{"compound": "a 5-atom Mn cluster on monolayer MoTe2", "method": "r2SCAN+rVV10", "remark": "this method missed its lab check; reactions weren't searched for, so a lower one may exist", "energy of the surface-bond-breaking configuration relative to the lowest-energy intact configuration [eV]": -5.54}
{"compound": "Ti_n cluster (n = 6) on silylated α-cristobalite SiO2(101) (OSiMe3 coverage 2.4 nm⁻², OH coverage 2.4 nm⁻²)", "method": "r2SCAN+rVV10", "remark": "this method missed its lab check; reactions weren't searched for, so a lower one may exist", "energy of the surface-bond-breaking configuration relative to the lowest-energy intact configuration [eV]": -9.10}
{"compound": "5-atom manganese cluster supported on β-Si3N4(10-10) bearing 4.5 NH2 and 4.5 NH per square nanometre", "method": "r2SCAN+rVV10", "remark": "this method missed its lab check; reactions weren't searched for, so a lower one may exist", "energy of the surface-bond-breaking configuration relative to the lowest-energy intact configuration [eV]": 0.17}
{"compound": "3-atom Cu cluster on θ-TaN(0001) terminated by one monolayer of NH in the next N positions", "method": "DFT-PBEsol", "remark": "an idealized termination; the same calculation in r2SCAN+rVV10 missed its lab check; reactions weren't searched for, so a lower one may exist", "energy of the surface-bond-breaking configuration relative to the lowest-energy intact configuration [eV]": -0.22}